Calculated properties

With HSE06, we obtain for wurtzite AlSb a theoretical VBM–CBM gap of 1.64 eV. Experimentally, AlSb (zincblende, F-43m) has a band gap of 1.6 eV (0 K).

Calculations on CuNiF2 [R-3m] with r2SCAN+U+rVV10 yield a mean Bader atomic volume of copper of 22.8 Å3, a mean Bader atomic volume of nickel of 8.1 Å3 and a mean Bader atomic volume of fluorine of 12.2 Å3.

With r²SCAN, we obtain for hexagonal Au7Gd3Sn3 [P63/m, #176] a normalized volume derivative of the magnetic moment, (V/M)(dM/dV) of 0.01 and a bulk modulus B of 92.0 GPa.

With r²SCAN, we obtain for tetragonal AuCu2Pt [P4/mmm, #123] a DOS(E_F) of 0.27 per eV per atom.